First-principles data

Q: What does transition-state theory on r2SCAN+rVV10 give for the reaction Ru(tmm)(CO)3 → C7H5O3Ru* + H* (by C-H scission; Ru(tmm)(CO)3 = tricarbonyl(trimethylenemethane)ruthenium) at a full inhibitor layer of pyridine (bound by pyridine → C5H4N* + ½ H2; 4.7 per nm²), less one molecule per cell, on bare W(110) (1.48 nm² cell, gas at 10 Pa) (remark: not checked against measurements; assumes that the H is carried off; the inhibitors move aside, over an unknown barrier; the top may be a constrained point on the way into the layer; with estimated vibrations)?
A: The log10 of the net turnover frequency in s⁻¹ at 150 °C, neglecting competing reactions is 0.4, the log10 of the net turnover frequency in s⁻¹ at 250 °C, neglecting competing reactions is -0.3 and the log10 of the net turnover frequency in s⁻¹ at 350 °C, neglecting competing reactions is -0.8.

Q: What does transition-state theory on ωB97M-V//r2SCAN+rVV10 give for trichloro(cyclopentadienyl)hafnium adsorbed on a full inhibitor layer of butanethiol (bound by BuSH + OH* → C4H9S* + H2O; 3.3 per nm²) on amorphous HfO2 with 6.7 OH/nm² (1.19 nm² cell, gas at 10 Pa) (remark: not checked against measurements; one patch of a glass that a learned potential made; with estimated vibrations)?
A: The log10 θ_eq of the intact molecule at 250 °C, neglecting reactions is -0.1.

Q: What does transition-state theory on r2SCAN+rVV10 give for the reaction Ir(MeCp)(chd) → Ir(chd)* + MeCp* (Ir(MeCp)(chd) = (1,3-cyclohexadiene)(methylcyclopentadienyl)iridium) at a full inhibitor layer of aniline (bound by aniline → C6H6N* + ½ H2; 5.4 per nm²), less one molecule per cell, on bare (111) face of copper (1.48 nm² cell, gas at 10 Pa) (remark: not checked against measurements; a surface atom is drawn up, over an unknown barrier; from a constrained structure, not a true saddle; the final products' energy is unknown; the inhibitors move aside, over an unknown barrier; with estimated vibrations)?
A: The log10 of the net turnover frequency in s⁻¹ at 150 °C, neglecting competing reactions is -32.2, the log10 of the net turnover frequency in s⁻¹ at 250 °C, neglecting competing reactions is -26.2 and the log10 of the net turnover frequency in s⁻¹ at 350 °C, neglecting competing reactions is -22.0.

Task: estimate the transition-state theory on optB88-vdW//r2SCAN+rVV10 result for the reaction RuCpEt(CO)2 → C9H9O2Ru* + H* (by C-H scission; RuCpEt(CO)2 = dicarbonyl(cyclopentadienyl)(ethyl)ruthenium) on disordered RuO2 layer on Ru(0001), with 3.8 OH per nm² (a model of ruthenium's native oxide) (1.57 nm² cell, gas at 10 Pa) (remark: r2SCAN+rVV10 missed its lab check on sticking probabilities; its electronic state is in doubt; one patch of a glass that a learned potential made).
Answer: Arrhenius activation energy at 250 °C, relative to the adsorbed state 0.51 eV, decadic logarithm of the rate coefficient in s⁻¹ for reaction out of the adsorbed state at 250 °C 8.1, log k_b (base 10, backward reaction, s⁻¹) at 250 °C 3.2 and log10 of the forward rate per site in s⁻¹ at 250 °C, ignoring the reverse reaction 3.5

Q: What does r2SCAN+rVV10 give for the reaction Co(C5H5)* + H2 → CoH* + CpH on a-SiO2 at 4.1 OH nm⁻² with surface-bound O-Co(C5H5)* from the CoCp2 + O-H* ligand-exchange step with cyclopentadiene elimination (1.45 nm² cell) (remark: one patch of a glass that a learned potential made; the precursor's own reaction is doubtful; the slab has a lower form)?
A: The newly formed Co-H bond length in the product is 1.54 Å.

Task: estimate the r2SCAN+rVV10 result for the reaction RuCp2 → C10H9Ru* + H* (by C-H scission; RuCp2 = bis(cyclopentadienyl)ruthenium) on Ru(0001)-(1×1)-H with H in fcc sites (1.01 nm² cell) (remark: this method missed its lab check on barriers).
Answer: activation barrier from the adsorbed state 1.44 eV and transition-state energy relative to the separated reactants 0.81 eV

Task: estimate the transition-state theory on ωB97M-V//r2SCAN+rVV10 result for the reaction MoO2Br* + H2 → MoHOBr(OH)* on hydroxylated monoclinic ZrO2(-111), with 4.5 bridging OH per nm², carrying the product of O-H* + MoO2Br2 → O-MoO2Br* + HBr (1.33 nm² cell, gas at 10 Pa) (remark: not checked against measurements; the product can fall back, so it assumes a further step that takes 1 s; with estimated vibrations).
Answer: log10 of the net turnover frequency in s⁻¹ at 150 °C, neglecting competing reactions -17.9, log10 of the net turnover frequency in s⁻¹ at 250 °C, neglecting competing reactions -14.2, log10 of the net turnover frequency in s⁻¹ at 350 °C, neglecting competing reactions -13.4 and log10 of the net turnover frequency in s⁻¹ at 450 °C, neglecting competing reactions -13.2

Q: What does transition-state theory on HSE06-D3(BJ)//r2SCAN+rVV10 give for the reaction MoO2Br* + H2 → MoHO2* + HBr on amorphous Al2O3 with 7.2 OH per nm², carrying the product of O-H* + MoO2Br2 → O-MoO2Br* + HBr (1.11 nm² cell, gas at 10 Pa) (remark: not checked against measurements; one patch of a glass that a learned potential made; the slab has a lower form)?
A: The Arrhenius activation energy at 250 °C, relative to the adsorbed state is 1.59 eV, the decadic logarithm of the rate coefficient in s⁻¹ for reaction out of the adsorbed state at 250 °C is -4.6, the log k_b (base 10, backward reaction, s⁻¹) at 250 °C is 6.7, the Arrhenius desorption energy E_des of the gaseous product, T = 250 °C is 0.31 eV, the log10 of the rate coefficient for desorption of the gaseous product in s⁻¹ at 250 °C is 11.3 and the lg of the reactive collision probability at the surface at 250 °C is -17.4.

Q: What does transition-state theory on r2SCAN+rVV10 give for Mo(CO)6 adsorbed on a full inhibitor layer of CF3COOH (bound by CF3COOH → C2O2F3* + ½ H2; 5.6 per nm²), less one molecule per cell, on bare TiN(100) (1.78 nm² cell) (remark: not checked against measurements; with estimated vibrations)?
A: The activation energy for molecular desorption from the Arrhenius equation at 250 °C is 0.64 eV, the log10 of the prefactor of molecular desorption in s⁻¹ at 250 °C is 16.4, the decadic logarithm of the molecular desorption rate constant in s⁻¹ at 150 °C is 8.8, the decadic logarithm of the molecular desorption rate constant in s⁻¹ at 250 °C is 10.3 and the decadic logarithm of the molecular desorption rate constant in s⁻¹ at 350 °C is 11.2.

Task: estimate the transition-state theory on optB88-vdW//r2SCAN+rVV10 result for the reaction [C4H7O]* + MoF6 → F* + [C4H7O]MoF5* at a full inhibitor layer of butanal (bound by butanal → C4H7O* + ½ H2; 5.9 per nm²) on bare (110) face of molybdenum (1.54 nm² cell, gas at 10 Pa) (remark: not checked against measurements; each molecule is taken to wait as the bound ion; from a constrained structure, not a true saddle; other bonds change too; the adsorbed precursor is ionized, so this holds only at about one per cell; the top may be a constrained point on the way into the layer; with estimated vibrations).
Answer: decadic logarithm of the rate coefficient in s⁻¹ for reaction out of the adsorbed state at 400 °C 1.0

Task: estimate the HSE06-D3(BJ)//r2SCAN+rVV10 result for the reaction N-H* + Hf(OtBu)4 → N-Hf(OtBu)3* + tBuOH (Hf(OtBu)4 = tetrakis(tert-butoxo)hafnium) on amorphous Si3N4 bearing 4.3 fluorine atoms and 4.3 NH groups per square nanometer (1.16 nm² cell) (remark: r2SCAN+rVV10 missed its lab check on barriers; crowded by its periodic images; its edge-sharing tetrahedra may be unusually reactive; one patch of a glass that a learned potential made; the slab has a lower form).
Answer: activation barrier from the adsorbed state 0.72 eV and transition-state energy relative to the separated reactants -0.65 eV

Task: estimate the optB88-vdW//r2SCAN+rVV10 result for the reaction [C4H9S]* + HfCl4 → Cl* + [C4H9S]HfCl3 at a full inhibitor layer of butanethiol (bound by BuSH + NH2* → C4H9S* + NH3; 3.4 per nm²) on Si(100)-(2×1) surface with one NH2 and one H per dimer and all NH2 groups aligned on one side of the row (1.18 nm² cell) (remark: not checked against measurements; an unconfirmed saddle).
Answer: transition-state energy relative to the separated reactants 0.30 eV and activation barrier from the adsorbed state 1.29 eV

Q: What does r2SCAN+rVV10 give for Mo(CO)6 adsorbed on hydroxylated w-ZnO(0001) with 5.6 bridging OH nm⁻² (1.08 nm² cell) (remark: not checked against measurements; the polar slab has an unscreened field)?
A: The non-dissociative adsorption energy (negative if bound) is -0.59 eV.

Q: What does transition-state theory on optB88-vdW//r2SCAN+rVV10 give for the reaction MoCl5 → MoCl4* + Cl* (opening one of the surface's Si-Ge bonds) on Si0.5Ge0.5(100)-(2×1), with one H on each dimer atom (1.22 nm² cell, gas at 10 Pa) (remark: r2SCAN+rVV10 missed its lab check on sticking probabilities; a higher saddle may lie on the way; its electronic state is in doubt; one random arrangement of the alloy; other bonds change too; with estimated vibrations)?
A: The decadic logarithm of the rate coefficient in s⁻¹ for reaction out of the adsorbed state at 250 °C is 3.0.